DFT results

* a free-standing (0001) film of 4 cation layers cut from hexagonal (P-3m1) La2O3, indexed on a 3.9 × 3.9 × 6.1 Å cell, 2×2 cell, with 5 HF taken up on each face per 53 Å² cell: r2SCAN+rVV10 (remark: not checked against measurements; the film left that phase as it relaxed, and what it became depends on the search; the phase may yet survive in DFT) average Bader charge per cation in cation layer 1 from each surface, both sides averaged 2.25 e, average Bader charge per cation in cation layer 2 from each surface, both sides averaged 2.12 e